Simulation summary

1. 6-atom Ag cluster on bare Ti-terminated TiN(111), lowest-energy flat-lying configuration: DFT-PBEsol (remark: the slab's magnetism may be an artefact) shortest Ag-Ag distance in the cluster 2.89 Å, shortest interatomic distance to Ti in the surface 2.72 Å, Bader net charge on the supported cluster (positive = electron-deficient) -3.24 e, total Hirshfeld spin moment of the cluster 0.0 μB, adhesion energy relative to the free cluster frozen in its supported geometry (positive = bound) 11.59 eV
2. Ag_6 on Si(111) terminated with 1 ML CH3, counted as one CH3 per top Si atom, lowest-energy flat-lying configuration: r2SCAN+rVV10 shortest Ag-Ag distance in the cluster 2.65 Å, shortest interatomic distance to H in the surface 2.77 Å, Bader net charge on the supported cluster (positive = electron-deficient) 0.06 e, total Hirshfeld spin moment of the cluster 0.0 μB, adhesion energy relative to the free cluster frozen in its supported geometry (positive = bound) 0.93 eV
3. 6-atom Ag cluster on the W(110) surface, most stable structure that is 3D or stands on the surface: r2SCAN+rVV10 shortest Ag-Ag distance in the cluster 2.67 Å, shortest interatomic distance to W in the surface 2.71 Å, Bader net charge on the supported cluster (positive = electron-deficient) -0.96 e, total Hirshfeld spin moment of the cluster 0.0 μB, adhesion energy relative to the free cluster frozen in its supported geometry (positive = bound) 10.79 eV
4. Ag_4/θ-TaN(0001)-Ta (clean surface, Ta-terminated), lowest-energy flat-lying configuration: DFT-PBEsol shortest Ag-Ag distance in the cluster 2.91 Å, shortest interatomic distance to Ta in the surface 2.75 Å, Bader net charge on the supported cluster (positive = electron-deficient) -1.45 e, total Hirshfeld spin moment of the cluster 0.0 μB, adhesion energy relative to the free cluster frozen in its supported geometry (positive = bound) 9.10 eV